diffusion of the interstitial H along the coincidence interface of Al3Sc(111) with Si-terminated 3C-SiC(111), surface cell ratio 4:13, misorientation 13.9°, ε1 = 4.1% and ε2 = 4.1% in SiC / RPBE (remark: the same calculation in r2SCAN missed its lab check; an idealized interface) / barrier height for diffusive migration along [10-1]: 0.71 eV / barrier height for diffusive migration along [-12-1]: 0.71 eV / migration barrier along the easiest direction, referenced to bulk: 0.57 eV / migration barrier in the easiest direction minus the bulk's, plus the segregation energy: -0.28 eV
SiO<sub>2</sub>(101) (α-cristobalite) terminated by 2.4 OH and 2.4 trimethylsilyloxy groups per nm², band of the antisymmetric Si-C stretch of CH3 bonded to Si (mixed with the rock of CH3 bonded to Si; motion of the slab's own bonds; one mode per cell) at the reacting site before the step O-H* + HfCl4 → O-HfCl3* + HCl, A<sub>cell</sub> = 1.6 nm² / GGA-PBEsol (remark: not checked against measurements; one of several forms of this termination; less sure, as it couples to atoms that were held; rough, from few k-points) / I<sub>IR</sub> per cell (in-plane, x + y): 150 km/mol